Calculated properties

PET-OMat-S (machine-learned potential) predicts that Ca2Pd2Ru2SiGe3 in C2 has an E_form of -0.65 eV atom⁻¹. PBEsol gives MgMnSn in P4/nmm a net magnetic moment μ of 0.00 μB per atom. HSE06 gives WAl in Fd-3m an average DOS within approximately ±0.2 eV of the Fermi level of 0.144 states/eV per atom. PET-OMat-S (machine-learned potential) gives V4SiC2S in P-6m2 (remark: without LO-TO splitting) a top zone-centre optical mode of 657 cm^-1.